{"compound": "cubic TiS2", "system": "[001]–[110] shear strain: +2.25%", "method": "GGA-PBEsol", "strain-induced change in total energy [meV/atom]": 1.173, "shear component of the stress tensor [GPa]": 0.914}
{"compound": "Ga3Co2Ti3", "space_group": "P-62m, No. 189", "method": "r2SCAN meta-GGA", "average DOS within approximately ±0.2 eV of the Fermi level [states/eV per atom]": 0.478}
{"compound": "Sn4CuAuPd2", "space_group": "P-3m1, No. 164", "method": "DFT-LDA", "remark": "doubtful: it includes the strain energy of another functional's geometry", "formation enthalpy [eV per atom]": -0.35}
{"compound": "Au2InPd7Sn2", "space_group": "Cm", "system": "on the lattice of Au2AgPd7Sn2", "method": "HSE03+SOC", "average DOS within approximately ±0.4 eV of the Fermi level [states/eV per atom]": 0.341}
{"compound": "post-perovskite MgGeO3", "space_group": "Cmcm, No. 63", "system": "+1% biaxial strain parallel to (001)", "method": "r2SCAN meta-GGA", "conduction-band effective mass [m0]": 0.30}
{"compound": "InNa3Cl6", "space_group": "R3, No. 146", "system": "under 2 GPa pressure", "method": "HSE06 hybrid DFT", "calculated direct band gap [eV]": 5.300}
{"compound": "RuLaSr2O6", "space_group": "P-1, No. 2", "method": "WC", "formation enthalpy [eV per atom]": -2.44}
{"compound": "TiNb4Se8Te2", "space_group": "P3m1, No. 156", "method": "LAK", "remark": "doubtful: it includes the strain energy of another functional's geometry", "formation enthalpy [eV per atom]": -0.82}